Simulation summary

transition state for S penetration into the Si-terminated NiSi<sub>2</sub>(111) surface, 2.0 S atoms/nm², between its most stable site on the surface and that up to 2.58 Å deep / rev-vdW-DF2 (remark: the saddle leads to a state with a displaced host atom) / vibrational frequency of S in the fixed host (lower of two modes across the path): 229 cm⁻¹ / vibrational frequency of S in the fixed host (higher of two modes across the path): 265 cm⁻¹
Nb(110) with subsurface interstitial S, 1.6 S atoms/nm², most stable site 2.15 to 4.3 Å deep / rev-vdW-DF2 / vibrational frequency of S in the fixed host (lowest of three modes): 373 cm⁻¹ / vibrational frequency of S in the fixed host (middle of three modes): 373 cm⁻¹ / vibrational frequency of S in the fixed host (highest of three modes): 509 cm⁻¹
subsurface interstitial S under the N-terminated ε-TaN(10-11) surface, 1.2 S atoms/nm², most stable site 2.15 to 4.3 Å deep / rev-vdW-DF2 / vibrational frequency of S in the fixed host (lowest of three modes): 526 cm⁻¹ / vibrational frequency of S in the fixed host (middle of three modes): 541 cm⁻¹ / vibrational frequency of S in the fixed host (highest of three modes): 572 cm⁻¹
the transition state for diffusion of S into the Si-terminated NbSi2(10-12) surface, 1.0 S atoms/nm², between its most stable site on the surface and that up to 2.15 Å deep / rev-vdW-DF2 (remark: rough, as the saddle is mainly a motion of other atoms; the saddle leads to a state with a displaced host atom) / vibrational frequency of S in the fixed host (lower of two modes across the path): 245 cm⁻¹ / vibrational frequency of S in the fixed host (higher of two modes across the path): 355 cm⁻¹
atomic S on the Si-terminated PtSi(011) surface, axes b < a < c, 1.3 S atoms/nm², most stable site / rev-vdW-DF2 / vibrational frequency of S in the fixed host (lowest of three modes): 89 cm⁻¹ / vibrational frequency of S in the fixed host (middle of three modes): 94 cm⁻¹ / vibrational frequency of S in the fixed host (highest of three modes): 400 cm⁻¹
Ni/Si-terminated NiSi(010) with S in a subsurface interstitial position, axes b < a < c, 1.7 S atoms/nm², most stable site 2.15 to 4.3 Å deep / rev-vdW-DF2 (remark: metastable, as a structure with a displaced host atom lies over 1 eV lower) / vibrational frequency of S in the fixed host (lowest of three modes): 301 cm⁻¹ / vibrational frequency of S in the fixed host (middle of three modes): 327 cm⁻¹ / vibrational frequency of S in the fixed host (highest of three modes): 371 cm⁻¹